formula; symmetry; theory; net moment [μB/atom]
NaRh2NbO6; C2/m; DFT-r2SCAN; 0.00